bare monoclinic HfO2(-111), F atom (in F5Mo; bonded to Mo; one of 3 alike) of reacted MoF6 (split into F5Mo (on Hf and O) and F (on Hf)), coverage 0.76 per nm²
functional: r2SCAN ΔSCF on r2SCAN+rVV10 geometries
remark: not checked against measurements; other products may be lower
initial-state F 1s chemical shift referenced to Mo-bonded F in the free MoF₆ molecule: -1.28 eV

amorphous Al₂O₃ with a surface fluorine density of 7.2 nm⁻², F atom (in F6Mo; bonded to Mo; one of 2 alike) of reacted MoF6 (turned into F6MoO (with O from the slab, on Al)), surface concentration Γ = 0.90 nm⁻²
functional: r2SCAN ΔSCF on r2SCAN+rVV10 geometries
remark: not checked against measurements; one small patch, and a learned potential made the glass; the surface is metastable, as it has a lower form; other products may be lower
initial-state F 1s chemical shift referenced to Mo-bonded F in the free MoF₆ molecule: -0.06 eV